Simulation summary

According to HSE06 hybrid DFT, Y_{Hf}-v_{O} in hafnium(IV) oxide (Pca21) (charge 0, spin 1/2, on the O site with 3 Hf at a mean 2.10 Å, about C1 symmetry, nucleus: Hf with 6 O at 2.02 to 2.22 Å, 3.57 Å from the atom with the most spin) (remark: the electron may be partly the host's own) has a site spin magnetisation (Voronoi-cell integration) of 0.165 electrons, a s-projected spin magnetization within the atom's PAW sphere of 0.002 electrons, an integrated p spin density inside the atomic PAW sphere of 0.005 electrons and an integrated d spin density inside the atomic PAW sphere of 0.058 electrons.
At the rev-vdW-DF2 level, the band of the O-H stretch of weakly hydrogen-bonded OH bonded to Hf and Si (one mode per cell) at the reacting site after the step O-H* + O-Hf(OMe)3* → (O)2Hf(OMe)2* + MeOH (earlier: Hf(OMe)4 monomer binds at O-H and loses OMe as MeOH) on amorphous SiO2 with 4.1 OH per nm² (1.5 nm² cell) (remark: such values missed their lab check in r2SCAN+rVV10; one small patch, and a learned potential made the glass; the product may have lower forms) shows a harmonic wavenumber of 3589 cm⁻¹.
According to HSE06 hybrid DFT, the point defect As_{O} in monoclinic zirconium(IV) oxide (P21/c) (4-coordinate O site, mean O–Zr bond length 2.21 Å, spin-only moments 0 μB (charge +5) and 1 μB (charge +4), charge +5 in a higher-lying local minimum) (remark: it has rearranged away from the named sites; one charge is never the lowest (negative U); an unsure charge correction; such values missed their lab check) has a lattice relaxation energy in charge state +5, starting from the relaxed structure of charge state +4 of 1.63 eV and a lattice relaxation energy in charge state +4, starting from the relaxed structure of charge state +5 of 2.66 eV.
According to HSEsol, the point defect Os_{Ga} in gallium mononitride (global-minimum configuration found for each charge state) (remark: not checked against measurements) has a trap level Et − Ev (1+/2+) of 0.97 eV, a linear pressure coefficient of ε(+2/+1) − E_VBM of -8 meV/GPa and a linear pressure coefficient of E_CBM − ε(+2/+1) of 45 meV/GPa.